| compound | symmetry | theory | highest plasma frequency of any direction [eV] | difference between the highest and the lowest plasma frequency [eV] |
|---|---|---|---|---|
| Mo1 Pb12 S2 | R3m | r²SCAN+rVV10 | 7.98 | 6.21 |
| Cu1 Ho1 Sb2 | P4/nmm | r²SCAN+rVV10 | 6.11 | 3.40 |